DFT results

We ran DFT (r2SCAN) on Cu2VO4 (I41/amd) and found that its E_form is -1.6 eV/atom.

We ran DFT (r2SCAN) on V3CN (Fddd) and found that its E_form is -0.9 eV/atom.

We ran hybrid DFT (HSE06) on yttrium nickelate (P21/c) and found that its E_form is -2.4 eV/atom.

We ran r²SCAN+rVV10 on Ge2AsTe (R-3m) and found that its E_form is 0.0 eV/atom.

When K2VSe3 (Cmc21) is calculated with DFT (PBE), the E_form is -1.0 eV/atom.

We ran r²SCANh on KAc3SnS7 (P63) and found that its E_form is -1.9 eV/atom.

We ran r²SCAN+U+rVV10 on K2FeBr4 (I-42m) and found that its E_form is -1.4 eV/atom.

We ran DFT (PBE) on Ca2LaPt (Pnma) and found that its E_form is -0.6 eV/atom.